| formula | symmetry | method | remark | result |
|---|---|---|---|---|
| ZnHoPO | R3̄m, rhombohedral | HSE06 | 4f levels left out | computed band-gap energy 1.9 eV |
| Zr₆In₄C₃H₂ | P3m1, trigonal | r²SCAN | - | E_f -0.7 eV atom⁻¹ |